{"formula": "In6AlP5Sb2", "sg": "P1, no. 1", "case": "neutral Vac_In center (site 1 of 6), relative to the pure elements, supercell of 28 atoms", "xc": "SevenNet-0 (machine-learned potential)", "formation enthalpy [eV]": 1.21}
{"formula": "Ti2WAl", "sg": "Fm-3m", "xc": "r²SCAN", "unit-cell parameter a [Å]": 6.337}
{"formula": "Ca4Ir", "sg": "I41/amd", "case": "Ni substituting for Ir, 1 in 6", "xc": "GGA-PBEsol", "ΔE_sub [eV]": 0.97}
{"formula": "Ga5AlN6", "sg": "Pmm2, no. 25", "case": "neutral O_i center, relative to the pure elements, supercell of 48 atoms", "xc": "HSE", "formation enthalpy [eV]": 1.91}
{"formula": "TaWS2Se2", "case": "As_Se center (next to 1 Ta and 2 W) in a sheet, site fraction 1/12", "xc": "rMS-RPBEl", "remark": "doubtful: it includes the strain energy of another functional's geometry", "ΔE_sub [eV]": 1.40}
{"formula": "TlCrVI6", "sg": "P312, no. 149", "xc": "MACE-MPA-0 (machine-learned potential)", "remark": "without LO-TO splitting", "highest optical phonon frequency at Γ [cm-1]": 206}
{"formula": "Na4NpO5", "sg": "I4/m, no. 87", "xc": "HSE", "maximum spin magnetic moment on a single atom [μB]": 1.237}
{"formula": "HfRh3Ge2", "sg": "P63/mmc, no. 194", "case": "Ta_Hf center, site fraction 1/6", "xc": "GGA-PBEsol", "ΔE_sub [eV]": 1.48}
{"formula": "Sc2Cu3Ga", "sg": "R-3m", "case": "Cd substituting for Ga, 1 in 4", "xc": "N12", "near-Fermi-level density of states (DOS, window half-width ≈ 0.4 eV) [states/eV per atom]": 0.875}
{"formula": "Mn3Fe2Ge3", "sg": "P63/mcm, no. 193", "case": "Mo_Fe center, site fraction 1/8", "xc": "r²SCAN", "unit-cell parameter a [Å]": 7.215, "c lattice constant [Å]": 4.944, "average of the 8 shortest interatomic distances from the doping site [Å]": 2.575, "relative variation of the volume per atom [%]": 1.748}
{"formula": "orthorhombic LaTiO3", "sg": "Pnma", "case": "Cd substituting for La, 12.5% Cd", "xc": "rev-vdW-DF2", "near-Fermi-level density of states (DOS, window half-width ≈ 0.4 eV) [states/eV per atom]": 0.399}
{"formula": "SrLa2O4", "sg": "Fd-3m", "case": "Se substituting for O, 1 in 16", "xc": "HISS", "calculated largest eigenvalue gap in the neighborhood of the Fermi level [eV]": 4.670, "calculated electronic gap between occupied and empty levels [eV]": 4.670}